## NiTaO4 (I41md), (110) slab, 4.6 Å film
HSE results
computed electronic band gap: 2.7 eV

## AgCuGeSe3 (Cc), (010) slab, 18.1 Å film
HISS results
computed electronic band gap: 1.1 eV